Computed values

According to DFT (r2SCAN), a Zn atom (bonded to 4 O; 3.49 Å from the defect) at an O vacancy holding one H (charge -1; as H on metal; the missing O was bonded to 1 Ga and 2 Zn; nearest metals Zn at 1.3 Å, Zn at 1.6 Å, Ga at 1.7 Å, In at 3.1 Å and Zn at 3.5 Å) in reduced-density amorphous InGaZnO4 (ρ = 5.24 g cm⁻³) (remark: such values missed their lab check; a learned potential made the glass; metals trap two of the electrons, and in HSE06 such forms are almost never as stable as charge +1) has a quadrupole coupling C_Q of ⁶⁷Zn of -16.7 MHz and a field-gradient asymmetry η of 0.50.